PBE predicts that MoZrN2 (P-6m2) has an electronic density of states near the Fermi level (within about 0.2 eV) of 0.410 states/eV per atom and a ⟨vF⟩ of 2.535 10⁵ m/s.

PBEsol predicts that Sc2Ga3AlN6 (P3m1) has a cell length a of 3.045 Å, a lattice constant c of 14.70 Å, a D_calc of 5.768 g/cm^3 and an average nearest-neighbor distance of 2.124 Å.